Computed values

Within DFT-r2SCAN, FeAuAl2 (space group P4/mmm) is found to have an elastic stiffness constant C11 of 215 GPa, an elastic stiffness constant C12 of 103 GPa, an elastic stiffness constant C13 of 111 GPa, an elastic stiffness constant C33 of 193 GPa, an elastic stiffness constant C44 of 83.4 GPa and an elastic stiffness constant C66 of 98.6 GPa.